We ran HISS on the Ge–N complex (Ge_Si–N_Si) in Si-I (spin-polarized, total moment 1 μB at charge state 0 and 0 μB at charge state -1) (remark: this method missed its lab check) and found that its (0/-1) CTL above the VBM is 1.16 eV and its (0/-1) CTL below the CBM is 0.27 eV.

We ran DD-r2SCAN on an In antisite on the P site (In_P) in cubic InP (#216) (most stable geometry for each charge state) (remark: the spin is unsure) and found that its (0/-1) CTL above the VBM is 1.02 eV, its pressure coefficient of ε(0/-1) − EV is 3 meV/GPa and its rate of change with pressure of EC − ET for the (0/-1) level is 84 meV/GPa.

We ran G0W0 from r2SCAN + r2SCAN relaxation energies on P on O's site in ZrSiO4 (I41/amd) (remark: the host's gap may be too narrow; not converged with the cell's size; not checked against measurements) and found that its (+1/0) CTL above the VBM is 3.83 eV and its (0/-1) CTL above the VBM is 4.23 eV.

When Ga on Mg's site next to Li on Mg's site in MgO (Fm-3m) (in its lowest form at each charge) is calculated with HSEsol (remark: the pair may not be bound; not checked against measurements), the (0/-2) CTL above the VBM is 6.25 eV, the pressure coefficient of ε(0/-2) − EV is 56 meV/GPa and the rate of change with pressure of EC − ET for the (0/-2) level is 7 meV/GPa.

We ran HSE on C in an interstitial position (C_i) in B1 PbS (remark: a lower state may be missing; spin-orbit coupling matters here, and is left out; this method missed its lab check) and found that its (+3/0) CTL above the VBM is 0.33 eV and its (+3/0) CTL below the CBM is 0.48 eV.

We ran r2SCAN with HSE06 band edges on vanadium (V, which isn't a vacancy) on Hf's site in HfO2 (P42/nmc) (remark: less sure for a partly filled d or f shell; a charge may not be stable; the host's gap may be too narrow; this method missed its lab check) and found that its (+1/0) CTL above the VBM is 2.86 eV, its (+1/0) CTL below the CBM is 3.51 eV, its (0/-1) CTL above the VBM is 3.00 eV and its (0/-1) CTL below the CBM is 3.36 eV.

We ran PBEsol on r2SCAN geometries on amorphous Si2N2O with one added Pt atom (most stable site in each amorphous cell, cell-averaged) (remark: not checked against measurements; a learned potential made the glass; the guest binds to a flaw of the glass in some cells; charge or spin leaves the guest in some cells; inside a band) and found that its (+3/+2) CTL above the VBM is -1.61 eV.

When a Mg substitutional on Si paired with a vanadium substitutional on Si in 4H-SiC (most stable geometry for each charge state) is calculated with HSE (remark: its two charges lie on unlike sites or axes; not checked against measurements), the (0/-1) CTL above the VBM is 0.79 eV, the pressure coefficient of ε(0/-1) − EV is 1 meV/GPa and the rate of change with pressure of EC − ET for the (0/-1) level is 1 meV/GPa.

We ran HSE on the N–Ti complex (N_O–Ti_Hf) in zircon-type HfSiO4 (most stable geometry for each charge state) (remark: its two charges lie on unlike sites or axes; not checked against measurements) and found that its (+1/0) CTL above the VBM is 1.86 eV, its pressure coefficient of ε(+1/0) − EV is -9 meV/GPa and its rate of change with pressure of EC − ET for the (+1/0) level is 33 meV/GPa.

When a-SiO2 of ordinary density, built by bond switching, containing one interstitial Ni atom (most stable site in each amorphous cell, cell-averaged) is calculated with r²SCAN (remark: not checked against measurements; the glass is a bond-switching model), the (+2/+1) CTL above the VBM is 1.53 eV, the (+1/0) CTL above the VBM is 3.68 eV and the (0/-1) CTL above the VBM is 5.06 eV.

When Hg on Ti's site in rutile TiO2 (P42/mnm) (net spin 0 μB at charge 0 and 1 μB at charge -1, in a metastable form at charge 0) is calculated with r²SCAN (remark: one charge is never the lowest (negative U); depends on the cell's size; this method missed its lab check), the (0/-1) CTL above the VBM is 0.26 eV and the (0/-1) CTL below the CBM is 1.96 eV.

When a Ga substitutional on La (Ga_La) in rhombohedral LaAlO3 is calculated with G0W0 from r2SCAN + r2SCAN relaxation energies (remark: r2SCAN misplaces the host's 4f levels; the host's gap may be too narrow; not converged with the cell's size; not checked against measurements), the (0/-2) CTL above the VBM is 3.39 eV.

We ran HSE on Te on As's site next to a vacancy of Ga in zinc-blende GaAs (F-43m) (net spin 2 μB at charge 0 and 1 μB at charge -1) and found that its (0/-1) CTL above the VBM is 0.30 eV and its (0/-1) CTL below the CBM is 1.05 eV.

When Hf on Ba's site in tetragonal BaTiO3 (P4mm) is calculated with HSE06 + a hydrogenic model with r2SCAN's band mass (remark: the perfect host is probably unstable at 0 K; spin-orbit coupling matters here, and is left out; less sure for a partly filled d or f shell; the host's gap is unsure), the (+2/+1) CTL above the VBM is 3.35 eV, the (+2/+1) CTL below the CBM is 0.00 eV, the (+1/0) CTL above the VBM is 3.35 eV and the (+1/0) CTL below the CBM is 0.00 eV.

We ran HSE on Mo on Ga's site in Ga7AlAs8 (F-43m) (an ordered alloy, on the 4a site with 4 As neighbours at a mean 2.46 Å) (remark: spin-orbit coupling matters here, and is left out; less sure for a partly filled d or f shell) and found that its (+1/0) CTL above the VBM is 0.95 eV, its (+1/0) CTL below the CBM is 0.53 eV, its (0/-1) CTL above the VBM is 1.19 eV and its (0/-1) CTL below the CBM is 0.29 eV.

When the N–Zn complex (N_O–Zn_Ga) in InGaZnO4 (#10) (ordered-cation cell, O site, neighbours 2 Ga + 2 Zn, d_avg = 1.99 Å, M = 2 μB (q = +2), M = 1 μB (q = +1), metastable at q = +2) is calculated with HISS (remark: one charge is never the lowest (negative U); this method missed its lab check), the (+2/+1) CTL above the VBM is 1.67 eV and the (+2/+1) CTL below the CBM is 2.37 eV.

When Zr_Mo with adjacent adsorbed H in monolayer 2H-MoSe2 without substrate is calculated with rev-vdW-DF2 (remark: the same atoms are lower as another defect; such values missed their lab check), the (0/-1) CTL above the VBM is 0.49 eV, the (0/-1) CTL below the CBM is 1.01 eV and the ε(0/-1) vs. vacuum is -5.05 eV.

We ran HSE on Ag in an interstitial position (Ag_i) in alpha-Al2O3 (#167) (most stable geometry for each charge state) (remark: the same atoms are lower as another defect; not checked against measurements) and found that its (+3/+2) CTL above the VBM is 1.02 eV, its pressure coefficient of ε(+3/+2) − EV is -11 meV/GPa and its rate of change with pressure of EC − ET for the (+3/+2) level is 62 meV/GPa.

We ran HISS on the C–F complex (C_Si–F_O) in alpha-quartz SiO2 (#154) (total spin moment of 0 μB in the +1 charge state and 1 μB in the 0 charge state, with a metastable structure in the 0 charge state) (remark: this method missed its lab check) and found that its (+1/0) CTL above the VBM is 5.82 eV and its (+1/0) CTL below the CBM is 3.16 eV.

We ran HSE on the Si–vacancy complex (Si_Al–V_N) in 2H-AlN (total spin moment of 1 μB in the -1 charge state and 0 μB in the -2 charge state, with a metastable structure in the -1 charge state) (remark: one charge is never the lowest (negative U)) and found that its (-1/-2) CTL above the VBM is 4.57 eV and its (-1/-2) CTL below the CBM is 1.02 eV.

When Au in an interstitial position (Au_i) in ScAl7N8 (#8) (chemically ordered alloy) is calculated with DD-RSH-CAM (remark: a lower state may be missing; spin-orbit coupling matters here, and is left out; less sure for a partly filled d or f shell; this method missed its lab check), the (+1/-1) CTL above the VBM is 4.52 eV, the (+1/-1) CTL below the CBM is 1.48 eV, the (-1/-2) CTL above the VBM is 5.63 eV and the (-1/-2) CTL below the CBM is 0.38 eV.

When the Ca–P complex (Ca_Ga–P_N) in wurtzite GaN (#186) (total spin moment of 1 μB in the +2 charge state and 0 μB in the +1 charge state, with a metastable structure in the +1 charge state) is calculated with r²SCAN (remark: it has rearranged away from the named sites; one charge is never the lowest (negative U); this method missed its lab check), the (+2/+1) CTL above the VBM is 0.30 eV and the (+2/+1) CTL below the CBM is 2.07 eV.

When an extra Sr atom in porous organosilicate glass (SiCOH) with two methyl groups to three Si (mean over cells' lowest sites) is calculated with r2SCAN+rVV10 on r2SCAN geometries (remark: not checked against measurements; the glass is a bond-switching model), the (+2/0) CTL above the VBM is 3.74 eV.

We ran HSE on Pd in an interstitial position (Pd_i) in orthorhombic GeSe (remark: a lower state may be missing; less sure for a partly filled d or f shell; a charge may not be stable; this method missed its lab check) and found that its (+2/+1) CTL above the VBM is 0.27 eV, its (+2/+1) CTL below the CBM is 1.09 eV, its (+1/0) CTL above the VBM is 0.38 eV and its (+1/0) CTL below the CBM is 0.99 eV.

When an As substitutional on O (As_O) in corundum-type Ga2O3 is calculated with HSE (remark: an unsure finite-size correction; the carriers may be the host's own; a charge may not be stable; the host's gap may be too narrow; not checked against measurements), the (+7/+5) CTL above the VBM is 0.45 eV and the (+7/+5) CTL below the CBM is 4.19 eV.

When Pt in an interstitial position (Pt_i) in HfZrO4 (#4) (chemically ordered alloy) is calculated with G0W0 from r2SCAN + r2SCAN relaxation energies (remark: a lower state may be missing; spin-orbit coupling matters here, and is left out; less sure for a partly filled d or f shell; the host's gap may be too narrow; not converged with the cell's size; not checked against measurements), the (+2/0) CTL above the VBM is 2.92 eV.

We ran r2SCAN with HSE06 band edges + a polaron self-interaction correction on a Gd substitutional on Al (Gd_Al) in MgAl2O4 spinel (remark: the host's gap may be too narrow; 4f levels left out) and found that its (+1/0) CTL above the VBM is 0.85 eV and its (+1/0) CTL below the CBM is 6.33 eV.

We ran HSE on Zn on Ga's site next to a vacancy of P in zinc-blende GaP (F-43m) (in its lowest form at each charge) (remark: not checked against measurements) and found that its (0/-1) CTL above the VBM is 1.56 eV, its pressure coefficient of ε(0/-1) − EV is -27 meV/GPa and its rate of change with pressure of EC − ET for the (0/-1) level is 7 meV/GPa.

We ran DD-RSH-CAM on Ti in an interstitial position (Ti_i) in MgZn3Se4 (#215) (chemically ordered alloy) (remark: a lower state may be missing; less sure for a partly filled d or f shell; this method missed its lab check) and found that its (+3/+2) CTL above the VBM is 0.30 eV, its (+3/+2) CTL below the CBM is 3.07 eV, its (+2/+1) CTL above the VBM is 2.36 eV and its (+2/+1) CTL below the CBM is 1.01 eV.

We ran HSE on an As antisite on the Ga site (As_Ga) in CuAu-I ordered InGaAs2 (#115) (spin-polarized, total moment 0 μB at charge state +2 and 1 μB at charge state +1) and found that its (+2/+1) CTL above the VBM is 0.28 eV and its (+2/+1) CTL below the CBM is 0.35 eV.

We ran HSE on a Sr substitutional on Al (Sr_Al) in B3 AlP (remark: not converged with the cell's size; not checked against measurements) and found that its (+1/0) CTL above the VBM is 0.43 eV and its (+1/0) CTL below the CBM is 1.85 eV.

When the Al–F complex (Al_Y–F_O) in cubic Y2O3 (#206) (most stable geometry for each charge state) is calculated with HSE (remark: not checked against measurements), the (+1/0) CTL above the VBM is 5.01 eV, the pressure coefficient of ε(+1/0) − EV is 17 meV/GPa and the rate of change with pressure of EC − ET for the (+1/0) level is 12 meV/GPa.